Simulation summary

LaScPt2O8 (space group P-1) / DFT (PBEsol) (remark: doubtful: the cell and its end members may not have kept one structure) / ΔE_mix vs. P-1 LaPtO4 and P-1 ScPtO4 36.55 meV/atom